Computed values

Q: What does PBEsol give for Ag5In [P4/mmm]?
A: The (ρλ)_c is 10.42 10⁻¹⁶ Ω m².

Q: What does PBEsol give for Au$_{2}$HPS$_{4}$ [No. 1] (biaxial ε$_{∥}$ = +3%, (001) plane) (remark: without LO-TO splitting)?
A: The ω$_{max}$(Γ) is 2483 cm^-1.

Q: What does PET-OMat-S (machine-learned potential) give for W$_{2}$CoRh [No. 25]?
A: The bulk modulus B$_{0}$ is 267 GPa.

Task: estimate the PBEsol result for BaEu$_{4}$Na [No. 123].
Answer: density ρ 5.188 g/cm³, mean NN distance 3.764 Å, lattice constant a 3.904 Å, length of lattice vector c 16.13 Å and Na-site bond length averaged over the 12 nearest neighbours 3.797 Å

Q: What does PET-MAD-S 1.6 (machine-learned potential) give for Na$_{2}$HgSnCl$_{6}$ [No. 146]?
A: The atomic volume is 26.6 A^3/atom.

Task: estimate the LDA result for SnTiTe$_{4}$ [No. 10].
Answer: calculated E$_{gap}$ 0.00 eV

Q: What does HSE06 give for Lu$_{2}$HfIr$_{3}$Co$_{3}$In$_{3}$ [No. 44] (remark: not the ground state)?
A: The total magnetic moment per atom is 0.22 Bohr magnetons per atom.

Task: estimate the LDA result for La3ZnN3 [P4/mmm].
Answer: DOS within ~0.2 eV of E$_{F}$ 0.430 states/eV per atom

Task: estimate the PET-MAD-S 1.6 (machine-learned potential) result for Fr2Rb6Te3Se [Fmm2].
Answer: transverse wave speed c$_{T}$ in a polycrystalline solid 1.165 km/s and Debye temperature (elastic) 104.2 K

Q: What does LDA give for Cs$_{5}$AuO$_{2}$Se [No. 123] (remark: doubtful)?
A: The one-third of the trace of the high-frequency dielectric tensor is 3.893 and the mean long-wavelength refractive index is 1.973.

Q: What does MACE-MPA-0 (machine-learned potential) give for ZrRuRh$_{2}$B [No. 123]?
A: The ΔH$_{f}$ is -0.65 eV atom⁻¹.

Q: What does LDA give for SrP$_{3}$ [No. 12]?
A: The calculated E$_{gap}$ is 0.41 eV.

Q: What does PET-OMat-S (machine-learned potential) give for NiPdIn$_{4}$ [No. 123]?
A: The second-order elastic constant C$_{44}$ is 26.70 GPa, the Poisson's ratio from the Hill-averaged bulk and shear moduli is 0.340, the polycrystalline P-wave velocity is 3.656 km/s, the transverse wave speed c$_{T}$ in a polycrystalline solid is 1.802 km/s and the Debye temperature (elastic) is 217.1 K.

Task: estimate the MACE-MPA-0 (machine-learned potential) result for Y$_{4}$HfZrN$_{6}$ [No. 12].
Answer: ΔH$_{f}$ -1.78 eV atom⁻¹

Q: What does GW (G0W0 from HSE06) give for chalcopyrite ZnGeAs$_{2}$ (uniaxial strain ε = -2% along [100])?
A: The calculated E$_{gap}$ is 1.30 eV.
In the lab, unstrained ZnGeAs2 (chalcopyrite, I-42d) shows a band gap of 1.15 eV (300 K).

Q: What does r2SCAN give for Pt$_{7}$Ni [No. 225] (biaxial ε$_{∥}$ = -1%, (001) plane)?
A: The atomic volume is 14.7 A^3/atom.

Q: What does r2SCAN give for ZrTi$_{3}$Cu$_{4}$ [No. 99]?
A: The resistivity ρ at 300 K is 24.0 μΩ·cm.

Q: What does PBEsol give for CaTiPd2 [P4/mmm]?
A: The ΔH$_{f}$ is -0.58 eV atom⁻¹.

Q: What does PBEsol give for CdSbP [No. 24]?
A: The DOS within ~0.2 eV of E$_{F}$ is 0.013 states/eV per atom, the Hill shear modulus is 21.47 GPa, the Hill Young's modulus E$_{H}$ is 54.74 GPa, the Poisson's ratio from the Hill-averaged bulk and shear moduli is 0.275, the polycrystalline P-wave velocity is 3.465 km/s and the transverse wave speed c$_{T}$ in a polycrystalline solid is 1.932 km/s.

Task: estimate the r2SCAN result for CsK$_{2}$Au$_{3}$ [No. 123] (remark: without LO-TO splitting).
Answer: ω$_{max}$(Γ) 141 cm^-1

Task: estimate the r2SCAN result for GaAlS$_{2}$ [No. 62].
Answer: atomic volume 21.7 A^3/atom

Q: What does PET-MAD-S 1.6 (machine-learned potential) give for Zn$_{6}$Ag$_{2}$B [No. 225]?
A: The lowest optical phonon frequency at Γ (imaginary shown as negative) is 52.28 cm^-1.

Q: What does r2SCAN give for GaAlNP [R3m] (-1% biaxial strain in the (0001) plane)?
A: The lowest optical phonon frequency at Γ (imaginary shown as negative) is 113.6 cm^-1.

Task: estimate the RS-DDH result for MgAt$_{2}$ [No. 137].
Answer: calculated direct band gap 3.893 eV

Q: What does r2SCAN give for NiWS$_{4}$ [No. 13]?
A: The density ρ is 6.183 g/cm³, the mean NN distance is 2.298 Å, the lattice constant a is 5.153 Å, the cell length b is 6.644 Å, the length of lattice vector c is 5.819 Å and the lattice angle β of the conventional cell is 91.33 deg.

Task: estimate the r2SCAN result for RuCo$_{2}$Si$_{3}$ [No. 123].
Answer: DOS within ~0.2 eV of E$_{F}$ 0.465 states/eV per atom

Q: What does PBEsol give for Zn$_{6}$S$_{3}$SeTe$_{2}$ [No. 156]?
A: The second-order elastic constant C$_{33}$ is 121.7 GPa, the second-order elastic constant C$_{44}$ is 23.81 GPa, the Poisson's ratio from the Hill-averaged bulk and shear moduli is 0.304, the polycrystalline P-wave velocity is 4.480 km/s, the transverse wave speed c$_{T}$ in a polycrystalline solid is 2.379 km/s and the Debye temperature (elastic) is 280.3 K.

Q: What does r2SCAN give for Pt$_{7}$Te [No. 225]?
A: The ΔH$_{f}$ is 0.08 eV atom⁻¹.

Task: estimate the GAM result for CdTa2O6 [Imm2].
Answer: ΔH$_{f}$ -2.08 eV atom⁻¹

Task: estimate the PET-MAD-S 1.6 (machine-learned potential) result for GaAl$_{6}$N$_{3}$As$_{4}$ [No. 160].
Answer: atomic volume 17.2 A^3/atom

Task: estimate the HSE06 result for Ag$_{2}$ZnCd [No. 119] (remark: doubtful: it includes the strain energy of another functional's geometry).
Answer: ΔH$_{f}$ -0.05 eV atom⁻¹

Task: estimate the SOGGA result for Cu$_{3}$Al$_{5}$ [No. 35].
Answer: atomic volume 13.9 A^3/atom